Calculated properties

Pd + In system (two neutral atoms in free space), lowest-lying state found, measured from the free-atom dissociation limit | scalar-relativistic MP2 (remark: not checked against measurements) | interaction potential at an internuclear distance of 0.9 Å 390.3 eV | interaction potential at an internuclear distance of 1 Å 251.4 eV | interaction potential at an internuclear distance of 1.1 Å 163.6 eV | interaction potential at an internuclear distance of 1.2 Å 107.3 eV | interaction potential at an internuclear distance of 1.3 Å 69.30 eV | interaction potential at an internuclear distance of 1.4 Å 43.64 eV